Computed values

[r2SCAN meta-GGA] TaRhIr (P63/mmc) (remark: metallic, and in good metals electrons carry most of the heat): bulk/shear modulus ratio = 2.71, compressional wave velocity = 5.05 km/s, v_t = 2.51 km/s, average speed of sound = 2.82 km/s, θ_Debye = 339 K, lower limit of lattice thermal conductivity = 0.91 W/m·K
[r2SCAN meta-GGA] Ni₄AlAs₃ (P-6m2, hexagonal) (remark: metallic, and in good metals electrons carry most of the heat): bulk/shear modulus ratio = 2.91, compressional wave velocity = 5.47 km/s, v_t = 2.65 km/s, average speed of sound = 2.98 km/s, θ_Debye = 369 K, lower limit of lattice thermal conductivity = 1.0 W/m·K
[r2SCAN+U] MnCrTi(PO4)3 (R3c): bulk/shear modulus ratio = 2.19, compressional wave velocity = 8.43 km/s, v_t = 4.49 km/s, average speed of sound = 5.02 km/s, θ_Debye = 649 K, lower limit of lattice thermal conductivity = 1.8 W/m·K
[r2SCAN meta-GGA] Sc₂MgPd (P4/mmm, tetragonal) (remark: metallic, and in good metals electrons carry most of the heat): bulk/shear modulus ratio = 2.06, compressional wave velocity = 5.05 km/s, v_t = 2.74 km/s, average speed of sound = 3.06 km/s, θ_Debye = 333 K, lower limit of lattice thermal conductivity = 0.78 W/m·K
[r2SCAN meta-GGA] HfZr₃Zn₄ (P4/mmm, tetragonal) (remark: metallic, and in good metals electrons carry most of the heat): bulk/shear modulus ratio = 2.20, compressional wave velocity = 4.81 km/s, v_t = 2.56 km/s, average speed of sound = 2.86 km/s, θ_Debye = 324 K, lower limit of lattice thermal conductivity = 0.80 W/m·K
[r2SCAN+rVV10] La3AgN (Cmcm) (remark: metallic, and in good metals electrons carry most of the heat): bulk/shear modulus ratio = 3.59, compressional wave velocity = 3.34 km/s, v_t = 1.51 km/s, average speed of sound = 1.70 km/s, θ_Debye = 171 K, lower limit of lattice thermal conductivity = 0.41 W/m·K
[r2SCAN meta-GGA] Ba4PtO6 (R-3c): bulk/shear modulus ratio = 2.20, compressional wave velocity = 4.37 km/s, v_t = 2.32 km/s, average speed of sound = 2.59 km/s, θ_Debye = 298 K, lower limit of lattice thermal conductivity = 0.74 W/m·K
[r2SCAN meta-GGA] V8C3N2 (C2/m) (remark: metallic, and in good metals electrons carry most of the heat): bulk/shear modulus ratio = 1.90, compressional wave velocity = 8.31 km/s, v_t = 4.62 km/s, average speed of sound = 5.15 km/s, θ_Debye = 707 K, lower limit of lattice thermal conductivity = 2.1 W/m·K
[r2SCAN meta-GGA] NbMnSb (F-43m, cubic) (remark: metallic, and in good metals electrons carry most of the heat): bulk/shear modulus ratio = 1.56, compressional wave velocity = 5.05 km/s, v_t = 2.97 km/s, average speed of sound = 3.29 km/s, θ_Debye = 369 K, lower limit of lattice thermal conductivity = 0.87 W/m·K
[r2SCAN meta-GGA] NbCoNiZn (F-43m, cubic) (remark: metallic, and in good metals electrons carry most of the heat): bulk/shear modulus ratio = 2.12, compressional wave velocity = 5.92 km/s, v_t = 3.19 km/s, average speed of sound = 3.56 km/s, θ_Debye = 450 K, lower limit of lattice thermal conductivity = 1.2 W/m·K
[r2SCAN+rVV10] VWSe₂S₂ (P-6m2, hexagonal): bulk/shear modulus ratio = 1.59, compressional wave velocity = 3.80 km/s, v_t = 2.23 km/s, average speed of sound = 2.47 km/s, θ_Debye = 274 K, lower limit of lattice thermal conductivity = 0.64 W/m·K
[r2SCAN meta-GGA] Ta₆Mo (R-3m, rhombohedral) (remark: metallic, and in good metals electrons carry most of the heat): bulk/shear modulus ratio = 3.12, compressional wave velocity = 4.35 km/s, v_t = 2.06 km/s, average speed of sound = 2.32 km/s, θ_Debye = 265 K, lower limit of lattice thermal conductivity = 0.70 W/m·K
[r2SCAN meta-GGA] Ti₂RhPd (P4/mmm, tetragonal) (remark: metallic, and in good metals electrons carry most of the heat): bulk/shear modulus ratio = 2.82, compressional wave velocity = 5.64 km/s, v_t = 2.77 km/s, average speed of sound = 3.11 km/s, θ_Debye = 374 K, lower limit of lattice thermal conductivity = 1.0 W/m·K
[r2SCAN meta-GGA] LaNiAgSi₂ (P4/nmm, tetragonal) (remark: metallic, and in good metals electrons carry most of the heat): bulk/shear modulus ratio = 1.70, compressional wave velocity = 5.50 km/s, v_t = 3.16 km/s, average speed of sound = 3.51 km/s, θ_Debye = 400 K, lower limit of lattice thermal conductivity = 0.97 W/m·K
[r2SCAN meta-GGA] La2NiAg (P21/m) (remark: metallic, and in good metals electrons carry most of the heat): bulk/shear modulus ratio = 5.01, compressional wave velocity = 3.04 km/s, v_t = 1.21 km/s, average speed of sound = 1.37 km/s, θ_Debye = 138 K, lower limit of lattice thermal conductivity = 0.35 W/m·K
[r2SCAN meta-GGA] Heusler Pd₂MnAl (remark: metallic, and in good metals electrons carry most of the heat): bulk/shear modulus ratio = 3.76, compressional wave velocity = 4.99 km/s, v_t = 2.21 km/s, average speed of sound = 2.49 km/s, θ_Debye = 304 K, lower limit of lattice thermal conductivity = 0.88 W/m·K
[r2SCAN+rVV10] AgMgIn₄Se₈ (R3m, rhombohedral) (remark: metallic, and in good metals electrons carry most of the heat): bulk/shear modulus ratio = 6.25, compressional wave velocity = 3.63 km/s, v_t = 1.32 km/s, average speed of sound = 1.50 km/s, θ_Debye = 151 K, lower limit of lattice thermal conductivity = 0.40 W/m·K
[r2SCAN meta-GGA] YCoPd₂Ga₄ (R-3m, rhombohedral) (remark: metallic, and in good metals electrons carry most of the heat): bulk/shear modulus ratio = 2.57, compressional wave velocity = 4.60 km/s, v_t = 2.33 km/s, average speed of sound = 2.61 km/s, θ_Debye = 306 K, lower limit of lattice thermal conductivity = 0.80 W/m·K
[r2SCAN meta-GGA] La₂GeO₂S₃ (Pnma, orthorhombic): bulk/shear modulus ratio = 1.77, compressional wave velocity = 5.05 km/s, v_t = 2.87 km/s, average speed of sound = 3.19 km/s, θ_Debye = 351 K, lower limit of lattice thermal conductivity = 0.82 W/m·K
[r2SCAN+rVV10] Cu2MgSnTe4 (I-4): bulk/shear modulus ratio = 2.52, compressional wave velocity = 3.72 km/s, v_t = 1.90 km/s, average speed of sound = 2.13 km/s, θ_Debye = 205 K, lower limit of lattice thermal conductivity = 0.44 W/m·K
[r2SCAN meta-GGA] Sc₆C₂ON₂ (C2/m, monoclinic) (remark: metallic, and in good metals electrons carry most of the heat): bulk/shear modulus ratio = 1.26, compressional wave velocity = 9.03 km/s, v_t = 5.60 km/s, average speed of sound = 6.17 km/s, θ_Debye = 779 K, lower limit of lattice thermal conductivity = 2.0 W/m·K
[r2SCAN+rVV10] InGaSe₃ (Cmc2₁, orthorhombic): bulk/shear modulus ratio = 2.42, compressional wave velocity = 3.16 km/s, v_t = 1.63 km/s, average speed of sound = 1.83 km/s, θ_Debye = 185 K, lower limit of lattice thermal conductivity = 0.41 W/m·K
[r2SCAN meta-GGA] LaAg₂Au₂ (C2/m, monoclinic) (remark: metallic, and in good metals electrons carry most of the heat): bulk/shear modulus ratio = 4.95, compressional wave velocity = 3.05 km/s, v_t = 1.22 km/s, average speed of sound = 1.38 km/s, θ_Debye = 147 K, lower limit of lattice thermal conductivity = 0.39 W/m·K
[r2SCAN meta-GGA] Ca₃Ni₄As₄ (Immm, orthorhombic) (remark: metallic, and in good metals electrons carry most of the heat): bulk/shear modulus ratio = 2.01, compressional wave velocity = 5.19 km/s, v_t = 2.84 km/s, average speed of sound = 3.17 km/s, θ_Debye = 362 K, lower limit of lattice thermal conductivity = 0.89 W/m·K
[r2SCAN meta-GGA] Y₃Ir₂AuZn₃ (P-62m, hexagonal) (remark: metallic, and in good metals electrons carry most of the heat): bulk/shear modulus ratio = 2.78, compressional wave velocity = 4.04 km/s, v_t = 1.99 km/s, average speed of sound = 2.23 km/s, θ_Debye = 248 K, lower limit of lattice thermal conductivity = 0.62 W/m·K
[r2SCAN meta-GGA] Nb6Mo5Pd (Immm) (remark: metallic, and in good metals electrons carry most of the heat): bulk/shear modulus ratio = 2.54, compressional wave velocity = 5.93 km/s, v_t = 3.01 km/s, average speed of sound = 3.38 km/s, θ_Debye = 394 K, lower limit of lattice thermal conductivity = 1.0 W/m·K
[r2SCAN meta-GGA] V2FeRh (P4/mmm) (remark: metallic, and in good metals electrons carry most of the heat): bulk/shear modulus ratio = 2.03, compressional wave velocity = 5.77 km/s, v_t = 3.15 km/s, average speed of sound = 3.51 km/s, θ_Debye = 442 K, lower limit of lattice thermal conductivity = 1.2 W/m·K
[r2SCAN meta-GGA] double perovskite NaPr₂IrO₆: bulk/shear modulus ratio = 2.24, compressional wave velocity = 5.11 km/s, v_t = 2.71 km/s, average speed of sound = 3.02 km/s, θ_Debye = 382 K, lower limit of lattice thermal conductivity = 1.1 W/m·K
[r2SCAN meta-GGA] Ca₂(BO₃)Cl (P2₁/c, monoclinic): bulk/shear modulus ratio = 2.08, compressional wave velocity = 6.38 km/s, v_t = 3.46 km/s, average speed of sound = 3.86 km/s, θ_Debye = 467 K, lower limit of lattice thermal conductivity = 1.2 W/m·K
[r2SCAN meta-GGA] Sc₃CrS₆ (R-3, rhombohedral): bulk/shear modulus ratio = 1.53, compressional wave velocity = 6.49 km/s, v_t = 3.83 km/s, average speed of sound = 4.25 km/s, θ_Debye = 464 K, lower limit of lattice thermal conductivity = 1.1 W/m·K
[r2SCAN meta-GGA] Sr2CuO2Se (P4/mmm): bulk/shear modulus ratio = 1.80, compressional wave velocity = 5.06 km/s, v_t = 2.86 km/s, average speed of sound = 3.18 km/s, θ_Debye = 363 K, lower limit of lattice thermal conductivity = 0.88 W/m·K
[r2SCAN meta-GGA] IrAu₈ (I4/mmm, tetragonal) (remark: metallic, and in good metals electrons carry most of the heat): bulk/shear modulus ratio = 9.97, compressional wave velocity = 3.18 km/s, v_t = 0.95 km/s, average speed of sound = 1.08 km/s, θ_Debye = 125 K, lower limit of lattice thermal conductivity = 0.43 W/m·K